First-principles data

formula  system  functional  remark  result
hydroxylated α-Al2O3(0001) surface with 15.3 bridging OH groups per nm²  band of the O-H stretch of hydrogen-bonded OH bonded to two Al and Mo (the higher in wavenumber of 2 such; one mode per cell) at the reacting site after the step O-H* + MoOCl4 → O-MoOCl3* + HCl, in-plane cell area of 1.4 nm²  r²SCAN+rVV10  not checked against measurements; the product may have lower forms  integrated IR absorption intensity per cell, polarised along the surface normal 3.5 km/mol
hydroxylated (0001)-oriented wurtzite ZnO surface with 5.6 × 10¹⁴ bridging OH/cm²  band of the bend of OH bonded to Mo and Zn (the higher in wavenumber of 2 such; one mode per cell) at the reacting site after the step O-H* + MoO2Cl2 → O-MoO2Cl* + HCl, in-plane cell area of 1.1 nm²  PBEsol  not checked against measurements; the slab has an unscreened polarization field; the product may have lower forms; rough, from few k-points  infrared band strength per cell, summed over the two in-plane axes 110 km/mol